Computed values

rSCAN gives a neutral N vacancy (next to 1 Al and 3 Y) in Y2AlN3 (R3) (24-atom cell, from the pure elements) (remark: doubtful: it includes the strain energy of another functional's geometry) an E_form of 4.43 eV.
PBE predicts that the (001) surface of Sr2HfZrO6 (P21/c) (11.7 Å film) has an ionisation energy of 5.75 eV.
PBEsol predicts that the (0001) surface of hexagonal-diamond Ge (P63/mmc) (6.7 Å film, hydrogen-capped) has a CBM depth below vacuum of 4.00 eV.
LDA predicts that the Ni3C(10-10) surface (R-3c, #167) (film thickness 5.2 Å) has a work function Φ of 4.76 eV.
PET-OMat-S+D3(BJ) (machine-learned potential) predicts that NbAsP (C2/m, #12) has a compression modulus of 130 GPa.
LDA gives the KGaF4(100) surface (I-4m2, #119) (film thickness 14.9 Å) (remark: doubtful: it includes the strain energy of another functional's geometry) a surface formation energy of 0.12 J/m2.
HSE06@PBE predicts that a freestanding sheet of Sn3SiS8 (C2/m, #12) (layer count 1) has a CBM depth below vacuum of 5.13 eV.
PBEsol predicts that a (0001) film of WSi2 (about 9 Å thick) has a work function Φ of 4.40 eV.
revPBE+D3(BJ) gives the (11-20) surface of LiCuS (P63/mmc) (3.9 Å film) a calculated band gap E_g of 2.36 eV. Measurements on LiCuS (phase not stated) find an optical gap of 2.5 eV (forbidden direct transition assumed, sputtered film, optical transmission and reflection).
LDA predicts that the B2 VMn(110) surface (film thickness 8.1 Å) (remark: doubtful) has a work function Φ of 5.08 eV.
r2SCAN predicts that the Ti5CN4(010) surface (Immm, #71) (film thickness 8.5 Å) has a work function Φ of 3.04 eV.
GFN1-xTB (tight binding) predicts that Ga3AlP3Sb (Cm, #8) has a V/N of 23.6 Å³ per atom.
PBE+D4 gives the EuGe2-type CaSi2(11-20) surface (P-3m1, #164) (film thickness 11.6 Å) a work function Φ of 4.13 eV.
RPBE predicts that a sheet of α-SnO (P4/nmm) (3 layers) has an ionisation energy of 4.22 eV. Measurements on SnO (P4/nmm) find an ionisation energy of 4.65 eV (film, p-type, measured in air, photoelectron spectroscopy in air).
PET-MAD-S 1.6 (machine-learned potential) gives LiAsSe2 (C2/m, #12) a lowest zone-centre optic mode frequency (negative when imaginary) of 54.61 cm^-1.
PET-OMat-S (machine-learned potential) predicts that Sb substituting for Ge in GeSi5 (P-1) (1 in 4) has an energy of substitution of 0.92 eV.